Formula	Space group	Functional	Remark	Top optical phonon [cm-1]
Pb3(CO3)2F2	C2	r2SCAN+rVV10	without LO-TO splitting	1462
beryllium fluoride (BeF₂)	I4̄3m	r2SCAN meta-GGA	without LO-TO splitting	916
L-SbOF	Pnma	r2SCAN+rVV10	without LO-TO splitting	619
MgW₃N₆	P6₃/mmc	r2SCAN meta-GGA	without LO-TO splitting	1084
As₈P₈Te₄	P1̄	r2SCAN meta-GGA	without LO-TO splitting	450